Calculated properties

| Formula | Symmetry | Case | Functional | Result |
|---|---|---|---|---|
| 2H-WSe2 | - | temperature: 300 | r2SCAN+rVV10 | four-phonon scattering rate of heat-carrying phonons normalized to their total rate at 300 K (Boltzmann equation, r2SCAN functional) 3.0 %; phonon mean free path at 50% cumulative lattice thermal conductivity at 300 K (BTE, r2SCAN) 159.5 nm |
| L21 SnZrRu2 | - | temperature: 300 | r2SCAN+rVV10 | four-phonon scattering rate of heat-carrying phonons normalized to their total rate at 300 K (Boltzmann equation, r2SCAN functional) 8.2 %; phonon mean free path at 50% cumulative lattice thermal conductivity at 300 K (BTE, r2SCAN) 38.1 nm; Δκ_L/κ_L from natural to isotopically pure composition (r2SCAN+vdW, 300 K) 39.2 % |
| YCoC | P42/mmc | temperature: 300 | r2SCAN | four-phonon scattering rate of heat-carrying phonons normalized to their total rate at 300 K (Boltzmann equation, r2SCAN functional) 10.0 %; phonon mean free path at 50% cumulative lattice thermal conductivity at 300 K (BTE, r2SCAN) 51.6 nm |